DFT results

Calculations on the reaction O-SiMe2(NMe2)* + H2O → O-SiMe(NMe2)(OH)* + CH4 (co-reactant's ligand exchange; following O-H* + SiMe2(NMe2)2 → O-SiMe2(NMe2)* + HNMe2; the grafted Si is bonded to one O of the surface) on hydroxylated α-cristobalite SiO2(101) with 4.9 single silanols per nm² (in-plane supercell area 1.63 nm²) with transition-state theory on ωB97M-V//r2SCAN+rVV10 with a CCSD(T) cluster correction (remark: r2SCAN+rVV10 missed its lab check on barriers; a higher saddle may lie on the way) yield a log10 of the rate of crossing the barrier in s⁻¹ (from the gas at 1 Torr, per free site, 100 °C) of -23.4, a log10 of the rate of crossing the barrier in s⁻¹ (from the gas at 1 Torr, per free site, 200 °C) of -18.1, a log10 of the rate of crossing the barrier in s⁻¹ (from the gas at 1 Torr, per free site, 300 °C) of -14.6, a log10 of the rate of crossing the barrier in s⁻¹ (from the gas at 1 Torr, per free site, 400 °C) of -12.1, a log10 of the rate constant of crossing the barrier in s⁻¹ (from the adsorbed state, 100 °C) of -20.9 and a log10 of the rate constant of crossing the barrier in s⁻¹ (from the adsorbed state, 200 °C) of -13.8.
With transition-state theory on HSE06-D3(BJ)//r2SCAN+rVV10, we obtain for the etch step Cl2(g) → Cl (on a further H) + Cl (on the site's own Si and its neighbour Si), with the surface's Si-Si (the named bond) and Si-H parted, which frees HCl (the first reaction of Cl2 near the Si-Si chain bond of (*Si)(*SiH)SiCl2; once the site has reacted with 1 HCl) on Si(110), with one H on each top Si atom (1.25 nm² cell) (remark: r2SCAN+rVV10 missed its lab check on barriers; another bond may react more easily) a log10 of the rate of crossing the barrier in s⁻¹ (from the gas at 1 Torr, per free site, 25 °C) of -3.7, a log10 of the rate of crossing the barrier in s⁻¹ (from the gas at 1 Torr, per free site, 250 °C) of -1.0, a log10 of the rate of crossing the barrier in s⁻¹ (from the gas at 1 Torr, per free site, 600 °C) of 0.6, a log10 of the rate constant of crossing the barrier in s⁻¹ (from the adsorbed state, 25 °C) of 2.3, a log10 of the rate constant of crossing the barrier in s⁻¹ (from the adsorbed state, 250 °C) of 6.5 and a log10 of the rate constant of crossing the barrier in s⁻¹ (from the adsorbed state, 600 °C) of 8.8.